H$_4$FeNBr$_3$ (#173), $\mathrm{P_{N}}$, on 1 of 4 sublattice sites
functional: r2SCAN
net magnetic moment of the simulation cell (spin only): 16 Bohr magnetons
maximum site-projected spin moment: 3.604 Bohr magnetons

Nb$_8$Fe(0 1 0) slab (#69), 4.8 Å thin film
functional: PBEsol
E$_{vac}$ − E$_F$: 3.94 eV

Ba2CuN2 (I4/mmm), Sr substituting for Ba, 1 in 10
functional: SCAN+rVV10
remark: doubtful: it includes the strain energy of another functional's geometry
energy of substitution: -0.11 eV

BiInMn2O6 (R3), Mg substituting for Mn (site 1 of 2), 1 in 8
functional: PBEsol
energy of substitution: -2.52 eV

HfZrPd$_2$Ge$_2$ (#31)
functional: r2SCAN+D3(BJ)+SOC
energy relative to the composition-weighted average of ZrPdGe and HfPdGe in their Pnma forms: 0.369 meV atom⁻¹

TlCdFBr$_2$ (#11), 2D sheet, 2 monolayers
functional: HSE06
calculated band gap: 4.26 eV

V$_4$MnAl(1 1 0) slab (#123), 6.3 Å thin film
functional: PBEsol
remark: doubtful
surface energy σ: 2.70 J m-2

CaMgZn$_2$Al$_2$ (#164)
functional: PBEsol
average DOS within approximately ±0.4 eV of the Fermi level: 0.395 states/eV per atom

NiCuAl$_3$ (#160), $\mathrm{V_{Al}}$[0] (next to 6 Al, 3 Cu and 3 Ni), periodic cell with 35 atoms
functional: HISS
average DOS within approximately ±0.4 eV of the Fermi level: 0.265 states/eV per atom

ordered Sc$_3$Ga$_{0.25}$Al$_{0.75}$ (#123), $\mathrm{V_{Sc}}$[0] (site 3 of 5), 32-atom simulation cell, with respect to the elemental phases
functional: PBEsol
defect formation enthalpy ΔH$_f$: 1.67 eV

Mn$_2$ZrWO$_8$ (#65)
functional: MACE-MPA-0 (machine-learned potential)
remark: not the ground state
V/N: 12.1 Å3/atom

Na$_4$BaAs$_2$(10-11) slab (#166), 12.8 Å thin film
functional: HSEsol
calculated band gap: 0.46 eV